## FeSe (iron monoselenide) in Cmme, no. 67, +2.4% biaxial strain parallel to (001)
rev-vdW-DF2 results
longest Se bond length in the first coordination shell: 2.338 angstrom
ε_⊥ (normal to the (001) plane): -2.244 %